According to r2SCAN on r2SCAN+rVV10 geometries, an F atom (bonded to Hf) of intact adsorbed HfF4 on hydroxylated α-Al2O3(0001), with 15.3 bridging OH per nm² (coverage 0.73 per nm²) has a Bader charge of F (ground state) of -0.69 e, a Bader charge of F (with the core hole, counting its charge) of 0.05 e and an adsorbate's gain of Bader electrons with the core hole (which overstates the charge transfer) of 0.16.

At the r2SCAN+rVV10 level, the etch step *MoF4 + *F → MoF5(g) (the Mo is an adatom, and takes F from the terrace) on Mo(110) with a terrace F coverage of 0.9 nm⁻² (1.12 nm² cell) (remark: the open-shell product is less sure) shows a zero-point correction to the reaction energy (to the separated products) of 0.00 eV.

At the HSE06 ΔSCF on r2SCAN geometries level, an In atom (neighbours O at 2.13, 2.14, 2.18, 2.21, 2.21 and 2.46 Å; nearest metal Zn at 3.22 Å; 2.63 Å from the defect) at interstitial H (charge +1; as a hydroxyl; nearest metals Zn at 2.4 Å, In at 2.6 Å, In at 2.6 Å, Ga at 2.9 Å and Ga at 3.0 Å) in amorphous 1:2:1 indium-gallium-zinc oxide (remark: not checked against measurements; a learned potential made the glass; without the cell's charged background, about 0.2 eV higher per unit of positive charge) shows a core-level In 3d binding-energy shift (relative to its element's mean in the defect-free film) of 0.32 eV.

At the r2SCAN-D4//ωB97X-D3(BJ) level, the gas-phase dissociative electron attachment e⁻ + Sb(SiH3) → Sb + SiH3⁻ (remark: not checked against measurements) shows a thermochemical threshold energy at 0 K of 0.89 eV.

According to r2SCAN with semicore states, an In atom (bonded to 6 O at 2.11 to 2.35 Å) (the highest in coupling of 3 such) in amorphous In-Ga-Zn oxide (In:Ga:Zn = 5:1:3) (defect-free, quenched sample 1) (remark: such values missed their lab check, which had only other elements; a learned potential made the glass) has a quadrupole coupling C_Q of ¹¹⁵In of 230 MHz.

According to LAK on r2SCAN geometries, heavily tin-doped In2O3 (Ia-3) with 6.25% indium-site substitution (1.9×10²¹ cm⁻³) (periodic array of neutral dopants, site beside 6 O, at the undoped r2SCAN lattice, site symmetry -3, no spin-orbit coupling) (remark: not checked against measurements; another form is close in energy, and other methods may prefer it) has a band velocity relative to the undoped band's (corrected for the array's band folding, at the Fermi surface) of 1, a spectral weight kept by the unfolded band (at the Fermi surface) of 98 %, a share of the band on Sn (at the Fermi surface) of 4.3 % and a share of the band on the replaced atom before doping (at the Fermi surface) of 3.5 %.

At the r2SCAN level, a Ga atom (bonded to 4 O; 3.10 Å from the defect) at an O vacancy (charge +2; the missing O was bonded to 2 Ga and 1 Zn; nearest metals Zn at 2.8 Å, Ga at 3.0 Å, Ga at 3.1 Å, Ga at 3.1 Å and Zn at 3.1 Å) in InGaZnO4 in a low-density amorphous state at 5.24 g/cm³ (remark: not checked against measurements; a learned potential made the glass; includes a lasting rearrangement of the glass; without the cell's charged background, about 0.2 eV higher per unit of positive charge; with the core hole its sign may differ) shows an initial-state Ga 1s binding-energy shift (relative to its element's mean in the defect-free film) of 0.30 eV and an initial-state Ga 1s binding-energy shift (relative to the same atom without the defect) of 0.00 eV.

At the LDA on r2SCAN geometries level, the intrinsic I_2 fault on the (0001) plane in hexagonal germanium in P63/mmc, #194 shows a fault energy of -81.0 mJ/m².

According to r2SCAN+rVV10, polar o-Hf0.5Zr0.5O2 with 3.12% of the cations replaced by Ca and 1.56% of the O sites left vacant as compensation ((111) film at -1% biaxial strain, one quasi-random Zr16Hf15CaO63 cell, uniform polarization reversal through the tetragonal structure) has a mean travel of the anions relative to the cations of 0.544 Å and an effective charge of an anion over its travel of -1.97 e.

At the transition-state theory on rev-vdW-DF2//r2SCAN+rVV10 level, (2,4-dimethylpentadienyl)(ethylcyclopentadienyl)ruthenium adsorbed on a full inhibitor layer of acetylacetone (enol) (bound by Hacac + NH2* → C5H7O2* + NH3; 3.4 per nm²) on a-Si3N4 with 4.3 NH2/nm² and 4.3 NH/nm² (1.16 nm² cell, gas at 10 Pa) (remark: not checked against measurements; one patch of a glass that a learned potential made; the slab has a lower form; with estimated vibrations) shows a log10 of the equilibrium fractional coverage by the intact molecule, ignoring reactions (250 °C) of -9.6.

At the r2SCAN on r2SCAN+rVV10 geometries level, an N atom (bonded to 2 N) of gaseous benzotriazole (isolated molecule) shows a Bader charge of N (ground state) of -0.08 e and a Bader charge of N (with the core hole, counting its charge) of -0.31 e.

According to DD-RSH-CAM, substitutional Ge on the P site in zincblende gallium monophosphide in F-43m, #216 has a distance from the Ge atom to its nearest neighbour, Ga (charge +1) of 2.38 Å, a displacement of the Ge atom from the lattice site (charge +1) of 0.10 Å, a distance from the Ge atom to its nearest neighbour, Ga (charge 0) of 2.39 Å, a displacement of the Ge atom from the lattice site (charge 0) of 0.04 Å, a distance from the Ge atom to its nearest neighbour, Ga (charge -1) of 2.37 Å and a displacement of the Ge atom from the lattice site (charge -1) of 0.02 Å.

According to PBEsol + Landauer transport, Co at the Σ3(111)[1-10] coherent twin boundary in fcc Cu (substituting for Cu, 6.02 solute atoms per nm²) (remark: the same calculation in r2SCAN missed its lab check on pure metals' clean boundaries; the solute hardly binds there; the solute's site lies off the boundary plane; the functionals differ widely on the added resistance; what a magnetic solute adds depends strongly on the functional; may not be converged) has a specific resistance of one spin channel alone (spin up) of 0.222 fΩ m² and a specific resistance of one spin channel alone (spin down) of 1.28 fΩ m².

At the HSE06 level, N on O's site in amorphous In-Zn oxide (In:Zn = 1:1) (at an O site originally bonded to Zn at 1.92 Å, Zn at 1.96 Å, Zn at 2.04 Å, In at 2.21 Å) (remark: a learned potential made the glass; not checked against measurements, and a related check on crystals missed; one site in one model) shows a reaction energy of filling the O vacancy (negative if favourable) (from ½N2, charge 0 when empty and -1 when filled, Fermi level at the conduction band minimum) of 1.16 eV and a reaction energy of filling the O vacancy (negative if favourable) (from ½N2, charge +2 when empty and -1 when filled, Fermi level at the conduction band minimum) of 2.00 eV.

According to r2SCAN+rVV10, a 5-atom Cu cluster on the bare ZrN(100) surface (lowest form found, unreacted with the surface) (remark: this method missed its lab check; the program warned about an electronic state) has an energy to detach one atom as an isolated adatom of 1.26 eV.

At the r2SCAN+rVV10 level, TiCl4 adsorbed on a full inhibitor layer of butanethiol (bound by BuSH + OH* → C4H9S* + H2O; 2.7 per nm²) on amorphous TiO2 film surface with an areal OH density of 4.1/nm² (1.46 nm² cell) (remark: not checked against measurements; one patch of a glass that a learned potential made) shows a molecular adsorption energy (negative if bound) of -1.59 eV.

At the r2SCAN level, polar orthorhombic (Pca21) HfO2 with Ti on 9.38% of the cation sites (stress-free, one quasi-random Hf29Ti3O64 cell, uniform polarization reversal with oxygen crossing the cation planes, through Pbcm) (remark: the same calculation in r2SCAN+rVV10 missed its lab check; real films switch at far lower fields) shows an intrinsic coercive field from the path's steepest slope (forward) of 16.3 MV/cm and an intrinsic coercive field from the path's steepest slope (backward) of 16.4 MV/cm.

According to ωB97M-V//ωB97X-D3(BJ), the gas-phase dissociative electron attachment e⁻ + B(NHMe)3 → B(NHMe)2 + NHMe⁻ (remark: not checked against measurements) has a thermochemical threshold energy at 0 K of 4.75 eV.

At the rev-vdW-DF2//r2SCAN+rVV10 level, the reaction Ru(tmm)(CO)3 → C7H5O3Ru* + H* (by C-H scission; Ru(tmm)(CO)3 = tricarbonyl(trimethylenemethane)ruthenium) at a full inhibitor layer of butylphosphonic acid (bound by BuPO3H2 → PC4H10O3* + ½ H2; 5.4 per nm²) on bare W(110) slab (1.48 nm² cell) (remark: not checked against measurements; from a constrained structure, not a true saddle; the inhibitors move aside, over an unknown barrier) shows a transition-state energy (relative to the separated reactants) of 4.92 eV, an activation barrier (from the adsorbed state) of 5.29 eV and a shift of the transition-state energy by the inhibitor (inhibited less uninhibited surface, each at its best site) of 9.92 eV.

According to PBEsol on HSE06 geometries, a missing O atom complexed with interstitial H in monoclinic zirconium(IV) oxide (charge -2, spin 1/2, on the O site with 4 Zr at a mean 2.21 Å, about C1 symmetry, nucleus: Zr with 6 O at 2.08 to 2.27 Å, 3.44 Å from the atom with the most spin) (remark: not checked against measurements) has a quadrupole coupling eQVzz/h of ⁹¹Zr of -38.2 MHz.

According to r2SCAN, O on F's site in rutile MgF2 in P42/mnm has a distance from the O atom to its nearest neighbour, Mg (charge +1) of 2.08 Å and a displacement of the O atom from the lattice site (charge +1) of 0.45 Å.

According to CCSD(T)//PBE0-D3(BJ), the gas-phase reaction MoHI2 → MoI + HI (remark: not checked against measurements) has a reaction enthalpy at 298 K of 192.5 kJ/mol.

According to HSE06 (partly with r2SCAN force constants) + T-matrix and Boltzmann transport, P on As's site in zinc-blende GaAs in F-43m (neutral, 1e20 defects/cm³) (remark: the same calculation in r2SCAN missed its lab check) has a mean phonon-defect scattering rate (0.5 THz) of 0.0044 ns⁻¹, a mean phonon-defect scattering rate (1 THz) of 0.077 ns⁻¹, a mean phonon-defect scattering rate (1.5 THz) of 0.50 ns⁻¹, a mean phonon-defect scattering rate (2 THz) of 3.3 ns⁻¹, a mean phonon-defect scattering rate (3 THz) of 21 ns⁻¹ and a mean phonon-defect scattering rate (4 THz) of 4.0 ns⁻¹.

At the r2SCAN+rVV10 level, AlN, layered hexagonal, buckling suppressed by constraint, In dopant on 16.7% of cation sites (clamped to the wurtzite phase's (0001) plane at +2% biaxial strain, one quasi-random Al40In8N48 cell) (remark: not checked against measurements) shows an energy relative to the wurtzite film of 367.4 meV per formula unit.